Crystal; Space group; Case; Theory; Remark; ΔE_seg (site adjacent to the fault plane, nearest position, negative = segregation favored) [eV]; ΔE_seg (most favorable site near the fault, negative = segregation favored) [eV]
Ru; P63/mmc; Ga on Ru's site at the top of the slip by 1/3[-12-10] on (10-10); PBEsol on r²SCAN geometries; not checked against measurements; -0.402; -0.636